With hybrid DFT (HSE06), we obtain for Cl on C's site next to vanadium (V, which isn't a vacancy) on Si's site in 4H-SiC (space group P63mc) (4H polytype, charge -1, spin 3/2, on the hexagonal site of C and the hexagonal site of Si, about Cs symmetry, nucleus: Cl with 2 Si at 2.19 to 2.20 Å and 1 V at 2.34 Å, part of the defect, 2.34 Å from the atom with the most spin) (remark: the sign means little, as η is near 1) a quadrupole coupling eQVzz/h of ³⁵Cl of 20.5 MHz and a field-gradient asymmetry η of 0.91.